| Compound | System | Functional | Remark | Core-level In 3d5/2 binding-energy shift (relative to the substrate's own line) [eV] |
|---|---|---|---|---|
| a-InGaZnO₄ with OH coverage of 6.9 nm⁻² | surface In atom (bonded to 4 O, and to 2 F of the adsorbate; 1.2 Å below the adsorbate-free surface's top heavy atom) beside reacted ClF3 (split into ClF2O (with O from the slab, on In) and F (on In)), coverage 0.86 per nm² | HSE06 ΔSCF on r2SCAN+rVV10 geometries | its lab check passed, but had no case like this; one small patch, and a learned potential made the glass; the surface is metastable, as it has a lower form; other products may be lower | 0.33 |